DFT results

1. PtZrSc2 (space group Cmcm, orthorhombic): r²SCAN average net Bader charge per Sc atom 1.33 e, average net Bader charge per Zr atom 0.02 e, average net Bader charge per Pt atom -2.69 e
2. TaZr2 (space group C2/m, monoclinic): r²SCAN average net Bader charge per Zr atom 0.48 e, average net Bader charge per Ta atom -0.96 e
3. AlIr2Sr2 (space group C2/c, monoclinic): r²SCAN average net Bader charge per Sr atom 1.30 e, average net Bader charge per Ir atom -2.10 e, average net Bader charge per Al atom 1.60 e
4. PdSrAs (space group P-6m2, hexagonal): r²SCAN average net Bader charge per Sr atom 1.44 e, average net Bader charge per Pd atom -0.61 e, average net Bader charge per As atom -0.83 e
5. C14H10Cl2N2 (space group P21/c, monoclinic): r2SCAN+rVV10 average net Bader charge per C atom 0.10 e, average net Bader charge per H atom 0.07 e, average net Bader charge per N atom -0.83 e, average net Bader charge per Cl atom -0.26 e
6. cubic mercury difluoride: r²SCAN average net Bader charge per Hg atom 1.38 e, average net Bader charge per F atom -0.69 e
7. Zr6MnGa2 (space group P-62m): r²SCAN average net Bader charge per Zr atom 0.89 e, average net Bader charge per Mn atom -1.92 e, average net Bader charge per Ga atom -1.72 e
8. TlRhS2O8 (space group C2/m, monoclinic): r²SCAN average net Bader charge per Tl atom 0.90 e, average net Bader charge per Rh atom 1.58 e, average net Bader charge per S atom 4.05 e, average net Bader charge per O atom -1.32 e
9. Al5Pt3Zr2 (space group Cmc21, orthorhombic): r²SCAN average net Bader charge per Zr atom 1.59 e, average net Bader charge per Pt atom -3.83 e, average net Bader charge per Al atom 1.66 e
10. MgSrGe (space group P-62m, hexagonal): r²SCAN average net Bader charge per Sr atom 1.30 e, average net Bader charge per Mg atom 1.35 e, average net Bader charge per Ge atom -2.65 e
11. InMgCaBa (space group F-43m, cubic): r²SCAN average net Bader charge per Ba atom 0.96 e, average net Bader charge per Ca atom 1.29 e, average net Bader charge per Mg atom -0.49 e, average net Bader charge per In atom -1.76 e
12. Pd8Mn2Te (space group C2/m, monoclinic): r²SCAN average net Bader charge per Mn atom 0.92 e, average net Bader charge per Pd atom -0.27 e, average net Bader charge per Te atom 0.34 e
13. FeMo2 (space group I4/mcm, tetragonal): r²SCAN average net Bader charge per Mo atom 0.29 e, average net Bader charge per Fe atom -0.58 e
14. IrLa3Ge3 (space group C2/m, monoclinic): r²SCAN average net Bader charge per La atom 1.37 e, average net Bader charge per Ir atom -1.45 e, average net Bader charge per Ge atom -0.88 e
15. Bi6Ba8O21 (space group P-1, triclinic): r²SCAN average net Bader charge per Ba atom 1.59 e, average net Bader charge per Bi atom 2.32 e, average net Bader charge per O atom -1.27 e
16. Au3La4O4Cl (space group Amm2, orthorhombic): r²SCAN average net Bader charge per La atom 2.04 e, average net Bader charge per Au atom -0.67 e, average net Bader charge per O atom -1.34 e, average net Bader charge per Cl atom -0.79 e
17. Pt3Ba8Si43 (space group R32, rhombohedral): r²SCAN average net Bader charge per Ba atom 1.31 e, average net Bader charge per Pt atom -1.83 e, average net Bader charge per Si atom -0.12 e
18. BaKB5O9 (space group P21/c, monoclinic): r²SCAN average net Bader charge per K atom 0.88 e, average net Bader charge per Ba atom 1.68 e, average net Bader charge per B atom 2.43 e, average net Bader charge per O atom -1.63 e
19. AlRu5Ta4 (space group P4/mmm, tetragonal): r²SCAN average net Bader charge per Ta atom 1.24 e, average net Bader charge per Ru atom -1.37 e, average net Bader charge per Al atom 1.90 e
20. Ti3Mn2S8 (space group C2/m, monoclinic): r²SCAN average net Bader charge per Mn atom 1.30 e, average net Bader charge per Ti atom 1.86 e, average net Bader charge per S atom -1.02 e
21. C26H26Cu2N8O8 (space group P-1, triclinic): r2SCAN+rVV10 average net Bader charge per Cu atom 1.16 e, average net Bader charge per C atom 0.59 e, average net Bader charge per O atom -1.24 e, average net Bader charge per N atom -1.32 e, average net Bader charge per H atom 0.10 e
22. CuNi3Mn (space group C2, monoclinic): r²SCAN average net Bader charge per Mn atom 0.64 e, average net Bader charge per Ni atom -0.17 e, average net Bader charge per Cu atom -0.12 e
23. BiAc2Rb3Se6 (space group C2/m, monoclinic): r2SCAN+rVV10 average net Bader charge per Rb atom 0.79 e, average net Bader charge per Bi atom 1.20 e, average net Bader charge per Ac atom 2.00 e, average net Bader charge per Se atom -1.26 e
24. ZrInS2 (space group P-3m1, trigonal): r²SCAN average net Bader charge per In atom 0.46 e, average net Bader charge per Zr atom 2.03 e, average net Bader charge per S atom -1.24 e
25. InCdKBr6 (space group P-31c, trigonal): r2SCAN+rVV10 average net Bader charge per K atom 0.86 e, average net Bader charge per Cd atom 1.10 e, average net Bader charge per In atom 1.55 e, average net Bader charge per Br atom -0.58 e
26. In3Pt12Zr (space group P4/mmm, tetragonal): r²SCAN average net Bader charge per Zr atom 1.96 e, average net Bader charge per Pt atom -0.45 e, average net Bader charge per In atom 1.13 e
27. VNiTe2 (space group Pmna, orthorhombic): r2SCAN+rVV10 average net Bader charge per Ni atom -0.26 e, average net Bader charge per V atom 1.09 e, average net Bader charge per Te atom -0.42 e
28. InLaTl2Cl6 (space group P21/c, monoclinic): r2SCAN+rVV10 average net Bader charge per Tl atom 0.75 e, average net Bader charge per La atom 2.10 e, average net Bader charge per In atom 0.82 e, average net Bader charge per Cl atom -0.74 e
29. SnNiHo (space group P-62m, hexagonal): r²SCAN average net Bader charge per Ho atom 1.49 e, average net Bader charge per Ni atom -1.00 e, average net Bader charge per Sn atom -0.49 e
30. MnHf5Sb2 (space group I4/mcm, tetragonal): r²SCAN average net Bader charge per Hf atom 1.00 e, average net Bader charge per Mn atom -1.58 e, average net Bader charge per Sb atom -1.70 e
31. CoMn3Ti2 (space group R-3m, rhombohedral): r²SCAN average net Bader charge per Ti atom 1.16 e, average net Bader charge per Mn atom -0.44 e, average net Bader charge per Co atom -1.02 e
32. SnIrRuSc (space group F-43m, cubic): r²SCAN average net Bader charge per Sc atom 1.58 e, average net Bader charge per Ru atom -0.75 e, average net Bader charge per Ir atom -1.44 e, average net Bader charge per Sn atom 0.62 e